Computed values

| compound | space group | case | theory | remark | result |
|---|---|---|---|---|---|
| adsorbed Se atom (Se_ad) on free-standing monolayer 1T-ZrSe2 | - | - | dielectric-dependent range-separated hybrid r2SCAN | one charge is never the lowest in HSE06 (negative U); a charge is only barely stable; such values missed their lab check | charge-state transition level (+1/+2) referenced to the VBM 0.23 eV; charge-state transition level (+1/+2) under the CBM 1.59 eV; vacuum-referenced (+2/+1) charge transition level -6.26 eV |
| ferroelectric LiNbO3 | R3c | Ag on Nb's site | r2SCAN with HSE06 band edges | less sure for a partly filled d or f shell; the host's gap is unsure | charge-state transition level (+3/+4) referenced to the VBM 0.98 eV; charge-state transition level (+3/+4) under the CBM 4.05 eV; charge-state transition level (0/+3) referenced to the VBM 1.10 eV; charge-state transition level (0/+3) under the CBM 3.93 eV; charge-state transition level (−3/−2) referenced to the VBM 2.59 eV; charge-state transition level (−3/−2) under the CBM 2.44 eV |
| monoclinic HfO2 | P21/c | S on O's site next to Y on Hf's site, in its lowest form at each charge | DFT-HSE06 | not checked against measurements | charge-state transition level (+1/+3) referenced to the VBM 1.71 eV; ∂(ε(+3/+1) − E_VBM)/∂P -5 meV/GPa; linear pressure coefficient of E_CBM − ε(+3/+1) 5 meV/GPa |
| an extra Sb atom in amorphous AlN | - | mean over cells' lowest sites | PBEsol on r2SCAN geometries | not checked against measurements; a learned potential made the glass; inside a band | charge-state transition level (+2/+3) referenced to the VBM -0.07 eV |
| AlN | - | point defect Mo(Al), net spin 0 μB at charge +3 and 1 μB at charge +2 | HISS | this method missed its lab check | charge-state transition level (+2/+3) referenced to the VBM 1.20 eV; charge-state transition level (+2/+3) under the CBM 5.42 eV |
| α-quartz SiO2 | - | Cu(i)-C(O), net spin 1 μB at charge +2 and 2 μB at charge +1 | DFT-HSE06 | may be a broken-symmetry spin state; the spin is unsure | charge-state transition level (+1/+2) referenced to the VBM 0.98 eV; charge-state transition level (+1/+2) under the CBM 6.84 eV |
| cubic BAs | - | V(B)-C(As), in its lowest form at each charge | DD-r2SCAN | the spin is unsure; not checked against measurements | charge-state transition level (−1/0) referenced to the VBM 0.55 eV; ∂(ε(0/-1) − E_VBM)/∂P 2 meV/GPa; linear pressure coefficient of E_CBM − ε(0/-1) -8 meV/GPa |
| orthorhombic Sb2Se3 | Pnma | point defect Si(Se), on the 4c site with 3 Sb neighbours at a mean 2.87 Å | r2SCAN+rVV10 with HSE06 band edges | - | charge-state transition level (+2/+4) referenced to the VBM 0.50 eV; charge-state transition level (+2/+4) under the CBM 0.92 eV; charge-state transition level (0/+2) referenced to the VBM 0.69 eV; charge-state transition level (0/+2) under the CBM 0.72 eV; charge-state transition level (−2/0) referenced to the VBM 0.98 eV; charge-state transition level (−2/0) under the CBM 0.43 eV |
| HfZrO4 | Pc | La on Hf's site next to Ti on Hf's site, an ordered alloy, in its lowest form at each charge | DFT-r2SCAN | the pair may not be bound; not checked against measurements | charge-state transition level (−2/−1) referenced to the VBM 3.56 eV; ∂(ε(-1/-2) − E_VBM)/∂P 19 meV/GPa; linear pressure coefficient of E_CBM − ε(-1/-2) -6 meV/GPa |
| rhombohedral perovskite LaAlO3 | - | point defect Co(Al), net spin 1 μB at charge +1 and 0 μB at charge 0 | DD-r2SCAN | a lower electronic state was found | charge-state transition level (0/+1) referenced to the VBM 1.29 eV; charge-state transition level (0/+1) under the CBM 4.95 eV |
| Al4Sb3As | P-43m | interstitial Fe, an ordered alloy | DD-RSH-CAM | a lower state may be missing; spin-orbit coupling matters here, and is left out; a less sure level; may be too deep; less sure for a partly filled d or f shell; this method missed its lab check | charge-state transition level (0/+1) referenced to the VBM 1.23 eV; charge-state transition level (0/+1) under the CBM 0.25 eV |
| monoclinic ZrO2 | P21/c | point defect Ga(Zr), net spin 3 μB at charge +2 and 2 μB at charge +1 | DFT-HSE06 | the same atoms are lower as another defect; the host itself traps this carrier about as well | charge-state transition level (+1/+2) referenced to the VBM 0.30 eV; charge-state transition level (+1/+2) under the CBM 4.99 eV |
| ordered Mg0.5Zn0.5Se | P-4m2 | point defect As(Se), an ordered alloy | G₀W₀@r2SCAN + r2SCAN+rVV10 relaxation energies | a charge may not be stable; the host's gap may be too narrow; not converged with the cell's size; not checked against measurements | charge-state transition level (+1/+2) referenced to the VBM 0.19 eV; charge-state transition level (0/+1) referenced to the VBM 0.70 eV |
| HfSiO4 | I41/amd | Fe on Hf's site, net spin 5 μB at charge -1 and 4 μB at charge -2 | HISS | this method missed its lab check | charge-state transition level (−2/−1) referenced to the VBM 4.30 eV; charge-state transition level (−2/−1) under the CBM 3.91 eV |
| hexagonal La2O3 | - | point defect C(O), net spin 1 μB at charge -1 and 0 μB at charge -2 | DFT-HSE06 | - | charge-state transition level (−2/−1) referenced to the VBM 3.62 eV; charge-state transition level (−2/−1) under the CBM 1.62 eV |
| alpha-quartz GeO2 | P3121 | Y(Ge)-F(O), in its lowest form at each charge | DFT-HSE06 | not checked against measurements | charge-state transition level (−2/0) referenced to the VBM 5.12 eV; ∂(ε(0/-2) − E_VBM)/∂P 11 meV/GPa; linear pressure coefficient of E_CBM − ε(0/-2) 45 meV/GPa |
| ordered Ga0.5Al0.5Sb | P-4m2 | point defect Mn(i), an ordered alloy | DFT-HSE06 | a lower state may be missing; spin-orbit coupling matters here, and is left out; less sure for a partly filled d or f shell; this method missed its lab check | charge-state transition level (+1/+2) referenced to the VBM 0.62 eV; charge-state transition level (+1/+2) under the CBM 0.47 eV |
| O on Te's site beside O on Te's site in the same plane in free-standing monolayer 2H-MoTe2 | - | - | DFT-HSE06 | the defect holds the carrier little better than the perfect sheet does; such values missed their lab check | charge-state transition level (−2/−1) referenced to the VBM 1.89 eV; charge-state transition level (−2/−1) under the CBM -0.32 eV; vacuum-referenced (-1/-2) charge transition level -3.32 eV |
| c-In2O3 | - | Zn(In)-Mg(In), in its lowest form at each charge | DFT-r2SCAN | the pair may not be bound; its two charges lie on unlike sites or axes; not checked against measurements | charge-state transition level (−2/0) referenced to the VBM 0.92 eV; ∂(ε(0/-2) − E_VBM)/∂P 3 meV/GPa; linear pressure coefficient of E_CBM − ε(0/-2) 31 meV/GPa |
| free-standing 2H-WSe2 monolayer with an Nb interstitial inside the layer | - | - | DFT-HSE06 | the same atoms are lower as another defect; such values missed their lab check | charge-state transition level (0/+1) referenced to the VBM 1.07 eV; charge-state transition level (0/+1) under the CBM 1.01 eV; vacuum-referenced (+1/0) charge transition level -4.41 eV; charge-state transition level (−1/0) referenced to the VBM 1.58 eV; charge-state transition level (−1/0) under the CBM 0.49 eV; vacuum-referenced (0/-1) charge transition level -3.89 eV |
| YAl3N4 | Cm | point defect Li(Al), an ordered alloy, on the 2a site with 4 N neighbours at a mean 1.95 Å | G₀W₀@r2SCAN + r2SCAN relaxation energies | the host's gap may be too narrow; not converged with the cell's size; not checked against measurements | charge-state transition level (−2/0) referenced to the VBM 1.77 eV |
| sinoite (Si2N2O) | - | V(O)-C(N), in its lowest form at each charge | DFT-HSE06 | not checked against measurements | charge-state transition level (0/+1) referenced to the VBM 1.93 eV; ∂(ε(+1/0) − E_VBM)/∂P -85 meV/GPa; linear pressure coefficient of E_CBM − ε(+1/0) 142 meV/GPa |
| InAlP2 | P-4m2 | Cu on Al's site | DFT-HSE06 | less sure for a partly filled d or f shell; this method missed its lab check | charge-state transition level (−2/−1) referenced to the VBM 1.05 eV; charge-state transition level (−2/−1) under the CBM 1.22 eV |
| MgO | - | point defect O(i), net spin 1 μB at charge -1 and 0 μB at charge -2 | DD-r2SCAN | one charge is never the lowest (negative U) | charge-state transition level (−2/−1) referenced to the VBM 5.87 eV; charge-state transition level (−2/−1) under the CBM 2.76 eV |
| ZnTe | - | Al(Zn)-Al(Zn), in its lowest form at each charge | DFT-r2SCAN | the pair may not be bound; not checked against measurements | charge-state transition level (0/+2) referenced to the VBM 1.44 eV; ∂(ε(+2/0) − E_VBM)/∂P -25 meV/GPa; linear pressure coefficient of E_CBM − ε(+2/0) 126 meV/GPa |
| α-Al2O3 | R-3c | Pt on Al's site, net spin 0 μB at charge +1 and 1 μB at charge 0 | DFT-HSE06 | - | charge-state transition level (0/+1) referenced to the VBM 4.09 eV; charge-state transition level (0/+1) under the CBM 4.02 eV |
| Mg on B's site beside a vacancy of N in free-standing monolayer h-BN | - | - | r2SCAN+rVV10 | such values missed their lab check | charge-state transition level (0/+1) referenced to the VBM -0.35 eV; vacuum-referenced (+1/0) charge transition level -6.39 eV; charge-state transition level (−1/0) referenced to the VBM 3.86 eV; vacuum-referenced (0/-1) charge transition level -2.18 eV |
| zinc-blende GaP | F-43m | F on P's site | DFT-HSE06 | a charge may not be stable | charge-state transition level (−2/0) referenced to the VBM 1.97 eV; charge-state transition level (−2/0) under the CBM 0.29 eV |
| luzonite-type Ga0.75Al0.25As | - | point defect Cr(Ga), an ordered alloy | DD-RSH-CAM | less sure for a partly filled d or f shell; this method missed its lab check | charge-state transition level (−1/0) referenced to the VBM 0.46 eV; charge-state transition level (−1/0) under the CBM 1.43 eV |
| bromellite (BeO) | - | point defect Na(Be) | DD-RSH-CAM | a lower state may be missing; the host's gap may be too wide; this method missed its lab check | charge-state transition level (+1/+2) referenced to the VBM 1.37 eV; charge-state transition level (+1/+2) under the CBM 10.29 eV; charge-state transition level (0/+1) referenced to the VBM 2.11 eV; charge-state transition level (0/+1) under the CBM 9.56 eV; charge-state transition level (−1/0) referenced to the VBM 2.60 eV; charge-state transition level (−1/0) under the CBM 9.06 eV |
| rhombohedral Bi2Te3 | - | point defect Be(Bi) | HSE06 + a hydrogenic model with r2SCAN's band mass | spin-orbit coupling matters here, and is left out; this method missed its lab check | charge-state transition level (−1/0) referenced to the VBM 0.00 eV; charge-state transition level (−1/0) under the CBM 0.86 eV |
| Al_ad on the Se-terminated surface of free-standing monolayer MoSSe (Janus 2H) | - | - | r2SCAN+rVV10 | such values missed their lab check | charge-state transition level (0/+1) referenced to the VBM 1.24 eV; charge-state transition level (0/+1) under the CBM 0.43 eV; vacuum-referenced (+1/0) charge transition level -4.64 eV |